Simulation summary

## TeS₇ (P2₁/c), light: 450, lifetime: 1, gap: HSE06, bands: semilocal
a photovoltaic cell's simulation (drift-diffusion, with HSE06's gap and AMSET on r²SCAN's bands) results
laser power converter efficiency at a wavelength of 450 nm: 54.2 %
open-circuit voltage under 450 nm laser illumination: 1.95 V
short-circuit current density J_sc normalized to laser irradiance at 450 nm: 349 mA/W
fill factor under 450 nm laser illumination: 80 %